Calculated properties

When RaBe2P2 [I4/mmm] is calculated with HSE, the theoretical Eg is 0.95 eV.

When N8Si3Zr3 [R-3m, no. 166] is calculated with PET-OMat-S (machine-learned potential), the arithmetic mean of the Voigt and Reuss shear moduli is 60.20 GPa, the Young's modulus (Voigt–Reuss–Hill average) is 164.8 GPa, the highest Γ-point phonon frequency of the simulation cell is 856.1 1/cm, the ΔE_mix vs. Fd-3m Si3N4 and Fd-3m Zr3N4 is 303.3 meV atom⁻¹, the VRH Poisson's ratio is 0.369 and the longitudinal sound speed in the polycrystalline material is 7.604 km/s.

We ran MACE-MPA-0 (machine-learned potential) on LuNiZn4 intermetallic [P-6m2, no. 187] and found that its bulk elastic modulus is 93 GPa.

When GaB4As3Sb2 [R3m] is calculated with GGA-PBEsol, the DOS near EF (about ±0.2 eV) is 0.215 states/eV per atom.

We ran r²SCAN on Sr2Rh3Zn intermetallic [R-3m, no. 166] and found that its DOS near EF (about ±0.4 eV) is 0.812 states/eV per atom.

We ran GGA-PBEsol on SnGeSi2O8 [Cmm2] (remark: without LO-TO splitting) and found that its highest-frequency Γ mode without LO–TO splitting is 864 1/cm.

When Zr3CoNi2Ga3 intermetallic [P-62m, no. 189] is calculated with GGA-PBEsol, the DOS near EF (about ±0.2 eV) is 0.663 states/eV per atom.

We ran GGA-PBEsol on Ca3STe2 [I4/mmm, no. 139] (in the unit cell of Sr3STe2) and found that its theoretical smallest valence-to-conduction band gap at the same k-point is 1.958 eV.

We ran r²SCAN on manganese rhenium gallium silicide (MnRe3Ga4Si4) [I4mm, no. 107] (uniaxially strained by +1.5% along [110]) and found that its average strain perpendicular to the loading direction is -0.355 %.

We ran HSE on ScInN2 [Pmn21] and found that its theoretical smallest valence-to-conduction band gap at the same k-point is 2.563 eV.

When Co3AlGa2 intermetallic [P-3m1, no. 164] is calculated with PET-OMAD-S (machine-learned potential), the V/N is 11.4 Å³/atom.

We ran SCAN on hafnium tantalum tungsten carbide (Hf2Ta3WC6) [P-3m1, no. 164] and found that its DOS near EF (about ±0.4 eV) is 0.292 states/eV per atom.

When alpha-AuTi is calculated with rSCAN, the DOS near EF (about ±0.2 eV) is 0.490 states/eV per atom and the mean carrier speed at the Fermi energy is 4.404 10⁵ m/s.

When magnesium cadmium oxide (MgCdO2) [Pmmn, no. 59] is calculated with HSE06+BSE, the real part of the complex refractive index at 589 nm with excitonic effects is 2.233.

We ran DFT-LDA on LuNi [Pm-3m] (on the lattice of ScNi) and found that its DOS near EF (about ±0.2 eV) is 0.553 states/eV per atom, its mean carrier speed at the Fermi energy is 6.961 10⁵ m/s and its maximum site-projected spin moment is 0.000 μ_B.

When AuAg2Sn [I-4m2] is calculated with r²SCAN, the bulk resistivity × MFP, basal plane is 14.16 10⁻¹⁶ Ω m² and the ρ0λ along c is 17.63 10⁻¹⁶ Ω m².